PET-OMat-S (machine-learned potential) predicts that Cd3Hg2ZnTe6 (P3m1) has a formation energy of -0.35 eV per atom.
r²SCAN predicts that a neutral native As interstitial in ordered Ga0.8Al0.2As (Cm) (30-atom cell, chemical potentials of the pure elements) (remark: doubtful: it includes the strain energy of another functional's geometry) has a formation energy of 3.24 eV.
LDA predicts that CuAl5 (P2/m) has a shortest distance between two atoms of 2.620 Å.
PBE gives CsO3Cl (R3m) a static dielectric constant of 6.4.
HSEsol predicts that the MgO (001) surface (Pm-3n) (9.4 Å thick) has a computed band gap of 1.77 eV. As measured, bulk MgO (rock salt, Fm-3m) has a band gap of 7.7 eV.
vdW-DF2 predicts that a 2D slab of InSbTe3 (R3m) (2 monolayers) (remark: doubtful) has an electron affinity of 5.25 eV.
PBE0@PBE gives ordered In0.375Ga0.625Se (Cm) a computed band gap of 1.76 eV.
PBEsol predicts that Fe replacing Ni in NiO (R-3m) (1 of 14 replaced) (remark: doubtful: the moment doesn't fit the electron count, so bands are partly filled on this k-mesh) has a net spin moment of the cell of 2.443 μB and a largest spin moment on one atom of 3.469 μB.